DFT results

1. In$_{5}$Ti$_{4}$V$_{2}$ (P2/m): r²SCAN principal EFG component V$_{zz}$ at the V site 10.1 ×10²¹ V/m², V-site field-gradient asymmetry parameter 0.18, magnitude of the V quadrupole coupling constant 12.7 MHz, highest NQR transition frequency for V 2.72 MHz
2. HfSc$_{4}$ (Cmmm): r²SCAN volume dependence of the magnetic moment, ∂ln m/∂ln V 2.26, bulk modulus of elasticity 62.3 GPa